| Crystal | Space group | System | Functional | Remark | Result |
|---|---|---|---|---|---|
| gas-phase ion-pair formation e⁻ + Ti(NH2)(NMe2)2 → Ti(NH2)(NMe2)⁻ + NMe2⁺ (rearranged) + e⁻ | - | - | PBE0-D3(BJ)//ωB97X-D3(BJ) | not checked against measurements | thermochemical threshold at 0 K 9.06 eV |
| densified non-crystalline SiO2 | - | reaction Si-O + H2 → Si-H + H-O of one molecule with one Si-O bond, at one 1.65 Å bond picked for a low transition state, with the attacked Si bonded to 4 O, and the leaving O to 2 Si at an angle of 123° to the bond | rev-vdW-DF2 on r2SCAN+rVV10 geometries | barely checked against measurements; the glass is a bond-switching model; probably about 0.2 eV too low, to judge by coupled cluster on molecules | reaction barrier measured from the free molecule and the empty glass 1.80 eV; transition-state energy above the molecule's lowest state beside the bond 1.71 eV |
| hydroxylated wurtzite ZnO(0001), with 5.6 bridging OH per nm² | - | surface Zn atom (bonded to 4 O; 1.3 Å below the adsorbate-free surface's top heavy atom; one of 3 alike) beside reacted ZnEt2 (split into C2H5Zn (on O) and C2H5 (on Zn)), coverage 0.92 per nm² | r2SCAN ΔSCF on r2SCAN+rVV10 geometries | its lab check passed, but had no case like this; the slab has an unscreened polarization field; other products may be lower | final-state (screening) contribution to the Zn 2p3/2 binding energy shift from the substrate line 0.21 eV |
| cubic ordered Mg0.25Zn0.75Se | P-43m | Ru interstitial (Ru(i)), an ordered alloy, with the pure elements as reservoirs | hybrid DFT (HSE06) | a lower state may be missing; a hybrid suits this metal reservoir poorly; not checked against measurements | ΔHf (EF = E_VBM + Eg/2) 2.66 eV; most stable charge state with the Fermi level at midgap 1 e; formation energy (charge +2, Fermi level at VBM) 0.28 eV; formation energy (charge +1, Fermi level at VBM) 1.34 eV; formation energy (charge 0, Fermi level at VBM) 3.11 eV |
| amorphous In-Ga-Zn oxide (In:Ga:Zn = 1:4:1) | - | O atom (neighbours Ga at 1.84 Å (which has 4 O), Zn at 1.99 Å (4 O), In at 2.11 Å (6 O); 2.58 Å from the defect) at an O vacancy (charge 0; the missing O was bonded to 2 Ga and 1 Zn; nearest metals Ga at 1.5 Å, Ga at 1.6 Å, Zn at 2.2 Å, Zn at 3.6 Å and Zn at 3.6 Å), 1 eV broadening, energy scale calibrated to ZnO's measured peak | r2SCAN with a full core hole | not checked against measurements; a learned potential made the glass | O K-edge σ_abs at peak 1 of 4 1.12 Mb; peak absorption cross section at the oxygen K edge (2nd peak out of 4) 0.89 Mb; oxygen K-edge X-ray absorption cross section at peak 3 of 4 0.54 Mb; σ_peak (O K-edge, peak 4 of 4) 0.42 Mb |
| diamond cubic Si | Fd-3m | Bi on Si's site next to interstitial Si, net spin 1 μB at charge 0 and 0 μB at charge -1 | DFT (r2SCAN) | it has rearranged away from the named sites; such values missed their lab check | relaxation energy in charge state 0, from the equilibrium geometry of charge state -1 0.03 eV; Huang–Rhys factor on the q = 0 potential energy surface, starting from the q = -1 structure 1.6; effective phonon frequency ħΩ for charge state 0 in the 0/-1 configuration coordinate diagram 19 meV; relaxation energy in charge state -1, from the equilibrium geometry of charge state 0 0.03 eV; Huang–Rhys factor on the q = -1 potential energy surface, starting from the q = 0 structure 1.5; effective phonon frequency ħΩ for charge state -1 in the 0/-1 configuration coordinate diagram 19 meV |
| Hf0.5Zr0.5O2 on Si(001) with an interfacial SiO2 layer | - | Si atom (bonded to 4 O at 1.57 to 1.70 Å; 3.5 Å from the defect's centre; 0.9 Å into the amorphous Hf0.5Zr0.5O2 from the SiO2/Hf0.5Zr0.5O2 interface nearest the channel's lower face) at an O vacancy (charge +2; 2.3 Å into the amorphous SiO2 from the SiO2/Hf0.5Zr0.5O2 interface nearest the channel's lower face) in a stack | HSE06 ΔSCF | atoms' shifts narrowly missed their lab check; one small model of the interface; includes a wider rearrangement of the stack; atoms move off their sites; the frozen core made Si's shifts 12% too large in test molecules; includes this model's interface dipole | Si 2p core-level binding-energy shift ΔEB from the average peak position inside the pristine silicon 3.65 eV |
| reaction Ru(dmpd)2* → Ru(CH3C(CH)CHC(CH2)CH3)(dmpd)* + H* on Ru(10-15) precovered with 1.2 dmpd per nm² | - | 1.69 nm² cell, dmpd: 2,4-dimethylpentadienyl | r2SCAN+rVV10//rev-vdW-DF2 | the same calculation in rev-vdW-DF2 missed its lab check on clean surfaces' barriers | transition-state energy referenced to the vapor-phase reactant -3.39 eV; TS energy shift, covered minus clean surface, gas-referenced 1.91 eV |
| amorphous In-Zn oxide (In:Zn = 2:1) | - | O atom (bonded to 2 In and 2 Zn at 2.01 to 2.38 Å), defect-free, quenched sample 7 | DFT (r2SCAN) | such values missed their lab check; a learned potential made the glass | ¹⁷O quadrupolar coupling constant C_Q 3.16 MHz; asymmetry ηQ of the quadrupole coupling tensor 0.09 |
| cubic Fe | Im-3m | interstitial B diffusion, ferromagnetic, under 1 bar each of B2H6 and H2, as if the solution stayed dilute and no compound formed | RPBE + harmonic transition-state theory | this method missed its lab check on diffusivities | log10 permeability in atoms/(m·s) at 100 °C 9.5 |
| binding of C4H4O5²⁻ to [Ce(H2O)8]³⁺ in water to give [Ce(C4H4O5)(H2O)6]⁺ and 2 H2O | - | ligand, in any protonation state: L-malate | LC-ωPBE-D3(BJ)/SMD//B3LYP-D4 with no outer waters | the same calculation in ωB97M-V/SMD missed its lab check; the method's mean absolute error on like measurements is 10.4 log units | lg K for complex formation at 25 °C 13.7 |
| triclinic ordered GeSe0.75S0.25 | P-1 | Au interstitial (Au(i)), an ordered alloy, in the growth that favours it most, with chemical potentials relative to the elements of 0 eV for Au | r2SCAN+rVV10 with HSE06 band edges + a hydrogenic model with r2SCAN's band mass | a lower state may be missing; not checked against measurements | formation energy (charge 0, Fermi level at VBM) 2.06 eV |
| α-GaN | - | Cd–Sc defect pair (Cd(Ga)–Sc(Ga)), charge 0, spin 1/2, about Cs symmetry, nucleus: Sc with 4 N at 2.04 to 2.07 Å, part of the defect, 5.2 Å from the atom with the most spin | hybrid DFT (HSE06) | transition-metal guests' couplings missed their lab check | weakest principal component of the scandium-45 hyperfine interaction 4.66 MHz; scandium-45 principal hyperfine parameter of second-largest magnitude 4.98 MHz; largest-magnitude principal ⁴⁵Sc HFCC 10.5 MHz; core-polarization contribution to the ⁴⁵Sc isotropic hyperfine coupling constant -0.62 MHz |
| reaction Si2Cl6* → 2 SiCl3* on Ni-terminated δ-Ni2Si(100) (axes b < a < c) precovered with 3.8 CO per nm² | - | 1.05 nm² cell | rev-vdW-DF2 | this method missed its lab check on clean surfaces' barriers; the layer rearranges into a higher form than its reference, and a lower one may exist; DFT didn't follow the whole path; it binds differently on the clean surface; the clean surface's value is doubtful | TS energy shift, covered minus clean surface, gas-referenced 1.37 eV |
| bilayer of GaSe-type GaInS2 (S-Ga-In-S from the bottom) on SnS2 in AbC BaaB stacking | - | sites lettered from the bottom, anions in capitals, strained to a common lattice | HSE06 on r2SCAN+rVV10 geometries | not checked against measurements | calculated energy band gap 1.65 eV |
| hydroxyl-terminated α-Al2O3(0001) at a bridging OH coverage of 15.3 nm⁻² | - | C atom (in C9H24N3Zr; bonded to 3 H and C; one of 3 alike) of the adsorbed product of the step O-H* + Zr(NEtMe)4 → O-Zr(NEtMe)3* + HNEtMe, coverage 0.73 per nm² | r2SCAN on r2SCAN+rVV10 geometries | the product may have lower forms | ground-state QTAIM charge of C -0.01 e; final-state Bader charge of C, including the core-hole charge -1.08 e; screening electrons gained by the adsorbate with the core hole (Bader count, which overstates charge transfer) 0.09; initial-state C 1s CLS range over like atoms (max − min) 0.25 eV |